{"formula": "CsBiS2", "sg": "R-3m", "xc": "vdW-DF-C09", "wavenumber of the lowest-lying optical phonon at the Brillouin zone centre (negative if imaginary) [cm⁻¹]": 49.98}
{"formula": "Au₈TiTa", "sg": "Cmmm", "xc": "DFT-PBEsol", "wavenumber of the lowest-lying optical phonon at the Brillouin zone centre (negative if imaginary) [cm⁻¹]": 52.70}
{"formula": "Mo2WSe6", "sg": "Cm", "case": "at 1 GPa", "xc": "HSE06+D3", "wavenumber of the lowest-lying optical phonon at the Brillouin zone centre (negative if imaginary) [cm⁻¹]": 119.7}
{"formula": "Mo₆B₃C", "sg": "Amm2", "case": "-0.5% biaxial strain in the (001) plane", "xc": "DFT-PBEsol", "wavenumber of the lowest-lying optical phonon at the Brillouin zone centre (negative if imaginary) [cm⁻¹]": 134.2}
{"formula": "RbC₂N₂Br", "sg": "C2/m", "case": "on the lattice of KC2N2Br", "xc": "DFT-PBEsol", "wavenumber of the lowest-lying optical phonon at the Brillouin zone centre (negative if imaginary) [cm⁻¹]": -44.77}
{"formula": "chalcopyrite AIS", "case": "-1% uniaxial strain along [100]", "xc": "DFT-r2SCAN", "wavenumber of the lowest-lying optical phonon at the Brillouin zone centre (negative if imaginary) [cm⁻¹]": 30.89}
{"formula": "InTi₂C MAX phase", "case": "-0.75% uniaxial strain along [0001]", "xc": "PET-OMat-S (machine-learned potential)", "wavenumber of the lowest-lying optical phonon at the Brillouin zone centre (negative if imaginary) [cm⁻¹]": 64.45}
{"formula": "CrRbF₆", "sg": "R3̄", "case": "-1.2% biaxial strain in the (0001) plane", "xc": "DFT-r2SCAN", "wavenumber of the lowest-lying optical phonon at the Brillouin zone centre (negative if imaginary) [cm⁻¹]": -427.3}